Computed values

TaSbRh6 [P4/mmm, no. 123], -1.2% uniaxial strain parallel to [110] | DFT-PBEsol | volume per atom 14 Å3/atom